Computed values

AuCAs (space group P-3) by r2SCAN+rVV10 → cell volume per atom 17.4 Å³ per atom
AlSiSe3 (space group P-31m) by r2SCAN+rVV10 → rigidity modulus 21 GPa, Young modulus 54 GPa
triclinic Tl2NiGeO4 (space group P-1, #2) by r2SCAN+U → mass per unit volume 7.57 g cm⁻³
monoclinic Ge3N4 (space group Cm, #8), (001) face by DFT (r2SCAN) (remark: may be polar) → specific surface energy 1.01 J/m²
monoclinic ZrTaVO7 (space group P21/m, #11) by r2SCAN+rVV10 → mass per unit volume 4.92 g cm⁻³, cohesive energy Ec 7.00 eV atom⁻¹
TiIrP (space group P63mc) by hybrid DFT (HSE06) → calculated Eg^dir 0.43 eV, calculated E_gap with SO coupling 0.00 eV
SnMo3SiN5 (space group P-62m) by r2SCAN+rVV10 → cell volume per atom 11.4 Å³ per atom
triclinic Au2O3Se3S (space group P-1, #2) by r2SCAN+rVV10 → cell volume per atom 19.4 Å³ per atom